Computed values

mBJ gives Li5HF4 (R-3m) (+3% isotropic strain within the (0001) plane) a hole effective mass (harmonic mean over directions) of 3.089 m_0. hybrid DFT (HSE06) predicts that Nb5Ir (C2/m) has a cell volume per atom of 17.1 Å^3/atom. DFT (r2SCAN) gives NdRh6Ge4 (P-6m2) (under 12 GPa pressure) (remark: 4f levels left out) a calculated band gap E_g of 0.00 eV. DFT (r2SCAN) gives ordered GaP0.2Sb0.8 (I-4) (under 3 GPa pressure) a calculated E_g^dir of 1.055 eV.